DFT results

formula; space group; functional; result
ZnAl2B6; P6/mmm; r2SCAN meta-GGA; volume per atom 8.6 Å3/atom
tetragonal Ag1 Al4 Au3; I4mm, no. 107; PET-OMAD-S (machine-learned potential); ΔHf -0.33 eV per atom
Mg5Zr3; I4/mmm; AM05; computed band-gap energy 0.00 eV
tetragonal Au1 Pt5; P4/mmm, no. 123; PET-OMAD-S (machine-learned potential); lowest optical phonon frequency at Γ (imaginary shown as negative) 42.13 cm-1